Crystal; Space group; Theory; Remark; Volume [A^3/atom]
ordered VW₀.₅Mo₀.₅Si₂; Pmm2; HISS; doubtful: it relaxed to a cell whose proportions differ from the given one's by over 8%; 13.7
Nb₄Mo₃Ni; Pmmm; DFT (PBEsol); -; 15.8